Formula  Method  Hole mass (harmonic mean over directions) [m_e]
wurtzstannite SnZnCu2S4  r²SCAN  0.350